Relaxed structures from a DFT study of the reaction SiH3Cl* → SiH2Cl* + H* on Si-terminated C54-TiSi2(111) precovered with 4.4 CH3CH(CH3)O per nm²

They can include metastable forms and reference structures, such as a clean host or a free molecule. Learned potentials proposed many of the starting structures, and made any amorphous part.

A slab (C18H42O6Si48Ti24), relaxed in rev-vdW-DF2 with the first 30 atoms held:
138
Lattice="11.8869 0 0 -3.2621 11.4608 0 0 0 25" pbc="T T F"
Si 0.07 2.651 6
Si 6.014 2.651 6
Si 2.945 6.471 6
Si 8.889 6.471 6
Si -0.123 10.292 6
Si 5.82 10.292 6
Si 3.042 1.896 6.934
Si 8.986 1.896 6.934
Si -0.026 5.716 6.934
Si 5.917 5.716 6.934
Si 2.849 9.536 6.934
Si 8.792 9.536 6.934
Ti 5.072 0.384 7.256
Ti 11.016 0.384 7.256
Ti 2.004 4.204 7.256
Ti 7.947 4.204 7.256
Ti -1.065 8.024 7.256
Ti 4.879 8.024 7.256
Ti -0.968 3.448 8.19
Ti 4.975 3.448 8.19
Ti 1.907 7.269 8.19
Ti 7.85 7.269 8.19
Ti -1.162 11.089 8.19
Ti 4.782 11.089 8.19
Si 1.062 1.936 8.512
Si 7.005 1.936 8.512
Si 3.937 5.757 8.512
Si 9.88 5.757 8.512
Si 0.868 9.577 8.512
Si 6.812 9.577 8.512
Si 3.981 1.183 9.448
Si 9.94 1.203 9.442
Si 6.859 5.024 9.447
Si -2.118 8.85 9.448
Si 3.826 8.856 9.448
Si 0.91 5.016 9.453
Si 2.929 3.438 9.702
Si 8.861 3.457 9.726
Si -0.142 7.273 9.709
Si 5.799 7.275 9.703
Si 2.714 11.083 9.731
Si 8.677 11.083 9.741
Si -0.073 2.701 10.539
Si 2.806 6.497 10.516
Si 8.759 6.466 10.534
Si 5.888 2.731 10.56
Si -0.215 10.357 10.703
Si 5.762 10.354 10.691
Ti 7.905 1.19 11.039
Ti 1.955 1.218 11.108
Ti -1.081 4.98 11.131
Ti 4.837 5.005 11.068
Ti 1.811 8.788 11.082
Ti 7.765 8.772 11.083
Ti 1.911 4.229 11.861
Ti -1.144 8.076 11.882
Ti 4.807 8.072 11.877
Ti 4.935 0.321 11.989
Ti 10.911 0.373 11.967
Ti 7.835 4.214 11.971
Si 3.941 2.734 12.196
Si 9.895 2.703 12.183
Si 0.777 6.507 12.224
Si 6.724 6.506 12.208
Si 3.772 10.336 12.168
Si -2.17 10.366 12.213
Si 6.322 2.238 12.862
Si 3.122 6.438 12.86
Si 9.069 6.472 12.88
Si 0.327 2.513 13.024
Si 6.066 9.474 13.536
Si 0.118 9.448 13.556
O 0.798 11.014 13.8
O 6.761 11.033 13.759
O 7.078 3.386 13.895
H 4.473 1.3 14.73
H 10.468 1.312 14.703
O 0.458 2.563 14.714
H 2.526 4.257 14.891
C 10.162 0.315 15.041
H 8.07 0.814 15.047
H 0.047 4.579 14.998
H 5.29 5.029 15.018
H -0.223 6.923 15.018
C 4.207 0.291 15.082
H 5.792 6.984 15.056
O 0.288 8.934 15.131
O 6.203 9.006 15.128
H 2.117 0.847 15.225
H 3.618 8.231 15.237
H -2.993 10.994 15.244
H 2.961 10.997 15.226
H 4.745 3.369 15.322
C 6.901 3.613 15.328
H -2.32 8.267 15.318
H 7.858 5.553 15.371
C 0.523 3.737 15.542
H 8.98 4.175 15.452
C 5.496 4.12 15.602
C 8.831 0.445 15.75
C 2.9 0.381 15.839
H 7.035 2.628 15.808
C 1.977 4.079 15.829
C 8.001 4.546 15.788
C -0.251 7.755 15.752
C 5.692 7.828 15.765
C 2.102 11.187 15.885
C 8.02 11.191 15.881
C 4.226 8.008 16.126
C -1.691 7.995 16.179
H -0.695 10.859 16.192
H 5.232 10.955 16.182
H 2.46 3.247 16.363
H 2.055 4.986 16.448
H 1.826 10.249 16.381
H 7.719 10.261 16.374
H 5.67 0.461 16.648
H 11.584 0.469 16.638
H 8.937 1.18 16.564
H 10.602 3.141 16.591
H 3.844 7.08 16.581
H 9.789 7.075 16.628
H 1.672 7.259 16.614
H 3.057 1.024 16.721
H 5.375 4.345 16.674
H 7.599 7.478 16.744
C -0.256 3.452 16.82
H 8.003 4.616 16.887
C 0.64 7.433 16.941
H -1.745 8.8 16.929
H 4.105 8.824 16.857
C 6.539 7.578 17.005
H 0.232 2.647 17.391
H -0.3 4.347 17.458
H 0.277 6.537 17.464
H 6.213 6.659 17.515
H 0.636 8.273 17.653
H 6.431 8.418 17.708
